Simulation summary

r2SCAN+D3(BJ) predicts that HfPtS4 [P2/m] has an electron band mass of 0.45 m_0.

DFT-PBE predicts that S3Sr2Zn [Pnma] (+2.4% biaxial strain in the (001) plane, other dimensions held) has an electron band mass of 0.29 m_0.

DFT-PBEsol gives O6ScY3 [P-3m1] an electron band mass of 0.48 m_0.

DFT (LDA) gives CdO2Sn [Aem2] (on the lattice of SnGeO2) an electron band mass of 0.85 m_0.

DFT-PBE gives ordered Ga0.8Al0.2P [Imm2] (-0.5% biaxial strain in the (010) plane) (remark: doubtful) an electron band mass of 0.34 m_0.

vdW-DF-C09 gives ordered YSc0.5In0.5N2 [R3m] an electron band mass of 0.36 m_0.

revPBE predicts that ordered Ba0.5Sr0.5ZrO3 [Imm2] (-3% biaxial strain in the (010) plane, other dimensions held) has an electron band mass of 0.69 m_0.

DFT-r2SCAN gives matlockite-type BaFI [P4/nmm] (-1.5% uniaxial strain along [110]) an electron band mass of 0.48 m_0.